According to HSE, tetragonal Hf2Ge in I4/mcm has a density of states N(E) averaged over approximately E_F ± 0.4 eV of 0.294 states/eV per atom.

According to r2SCAN+SOC, the Ag(Zn) defect in trigonal Ga2ZnPt2 in P-3m1 (1 of 6 replaced) has a density of states N(E) averaged over approximately E_F ± 0.4 eV of 0.316 states/eV per atom.